First-principles data

strontium peroxide (space group C2/c), (010)-oriented surface, 7.6 Å slab
functional: mBEEF
electron affinity: 1.40 eV